PET-OMat-S (machine-learned potential) gives Mg$_2$BaSe$_2$S (Imm2, orthorhombic) an average volume per atom of 25.8 Å^3/atom. HSE06 predicts that GaCdSbTe (R3m, rhombohedral) has a calculated bandgap of 0.72 eV. r2SCAN predicts that Tl$_2$SbBi (I$\bar{4}$2d, tetragonal) has an average volume per atom of 39.3 Å^3/atom. HSE06 gives Ag$_2$MgSrBa$_2$ (I4/mmm, tetragonal) a density of states within about 0.4 eV of the Fermi energy of 0.766 states/eV per atom and an excess enthalpy over a mechanical mixture of P4/mmm Ba$_3$MgAg$_2$ and P4/mmm Sr$_3$MgAg$_2$ of -2.394 meV atom⁻¹. mBJ gives CaBaGe$_4$Se$_{10}$ (P1, triclinic) a calculated smallest valence-to-conduction band gap at the same k-point of 0.887 eV. Experimentally, ZrO2 (P21/c) has a thermal conductivity of 7.1 W/(m K) (monoclinic, ceramic, 298 K, undoped). PBEsol predicts that monoclinic ZrO$_2$ has a lowest q = 0 optical phonon frequency ν$_{opt}$ (minus sign if imaginary) of 107.2 cm⁻¹, an average lattice thermal conductivity at room temperature of 10.53 W m⁻¹ K⁻¹ and an isotropic average of the lattice thermal conductivity tensor at room temperature in the absence of isotopic disorder of 10.64 W m⁻¹ K⁻¹. r2SCAN predicts that WTi (Fd$\bar{3}$m, cubic) has a density of states within about 0.2 eV of the Fermi energy of 1.390 states/eV per atom and a mean magnitude of the group velocity on the Fermi surface of 4.243 10⁵ m/s. SevenNet-0 (machine-learned potential) predicts that ScAuO2 (R-3m) has a lowest q = 0 optical phonon frequency ν$_{opt}$ (minus sign if imaginary) of 93.72 cm⁻¹. r2SCAN predicts that InHgMoF$_6$ (P312, trigonal) has a formation enthalpy of -2.15 eV/atom. sX-LDA gives IrW (P4/mmm, tetragonal) a density of states within about 0.2 eV of the Fermi energy of 0.355 states/eV per atom and a mean magnitude of the group velocity on the Fermi surface of 9.856 10⁵ m/s. LDA predicts that CaZn2In (P4/mmm) has an average volume per atom of 19.9 Å^3/atom. HSE06 gives Zn$_2$CdSSe$_2$ (Cm, monoclinic) a calculated smallest valence-to-conduction band gap at the same k-point of 2.110 eV.